Within harmonic transition-state theory on optB88-vdW//rev-vdW-DF2, the reaction MoHO2Cl* + H* → MoO2Cl* + H2* on Mo(110) (remark: the same calculation in rev-vdW-DF2 missed its lab check on barriers) is found to have a log10 of the forward rate constant in s⁻¹ (200 °C, per site at unit coverages) of 0.3, a log10 of the forward rate constant in s⁻¹ (300 °C, per site at unit coverages) of 2.6, a log10 of the forward rate constant in s⁻¹ (400 °C, per site at unit coverages) of 4.3 and a log10 of the backward rate constant in s⁻¹ (300 °C, per site at unit coverages) of 8.9.
Within harmonic transition-state theory on r²SCAN+rVV10//rev-vdW-DF2, the CH3C(C)CHC(CH3)CHO + O → CH3C(C)CHC(CH3)CO + OH reaction with all species adsorbed on Ru(0001) (remark: the same calculation in rev-vdW-DF2 missed its lab check on barriers; a lower path, on which other bonds change too, may exist) is found to have a log10 of the forward rate constant in s⁻¹ (200 °C, per site at unit coverages) of -3.2, a log10 of the forward rate constant in s⁻¹ (300 °C, per site at unit coverages) of -0.3, a log10 of the forward rate constant in s⁻¹ (400 °C, per site at unit coverages) of 1.7 and a log10 of the backward rate constant in s⁻¹ (300 °C, per site at unit coverages) of -0.5.